MgCdSn2O6 (R3) by SevenNet-l3i5 (machine-learned potential) -> ΔH_f -1.7 eV/atom
BiZn₂SbN₄ (I4̄m2) by MACE-MPA-0 (machine-learned potential) (remark: doubtful: it relaxed to a cell whose proportions differ from the given one's by over 8%) -> ΔH_f 0.5 eV/atom